Simulation summary

Within HSE06, a vacant gallium site complexed with substitutional tellurium on the phosphorus site in GaP (charge +1, spin 3/2, about C3v symmetry, nucleus: P with 3 Ga at 2.35 to 2.37 Å, with the most spin, mean of 3 alike) (remark: the ground state is unsure; the isotropic part lacks core polarization) is found to have a principal ³¹P hyperfine value (smallest in size) of 36.3 MHz, a principal ³¹P hyperfine value (middle in size) of 36.4 MHz and a principal ³¹P hyperfine value (largest in size) of 253 MHz.
Within HSE06, antisite indium on the phosphorus sublattice in InP (charge +3, spin 1/2, about Cs symmetry, nucleus: P with 4 In at 2.54 to 2.56 Å, 7.39 Å from the atom with the most spin, mean of 2 alike) (remark: this charge is never the stable one; the isotropic part lacks core polarization) is found to have a principal ³¹P hyperfine value (smallest in size) of 13.6 MHz, a principal ³¹P hyperfine value (middle in size) of 14.0 MHz and a principal ³¹P hyperfine value (largest in size) of 30.6 MHz.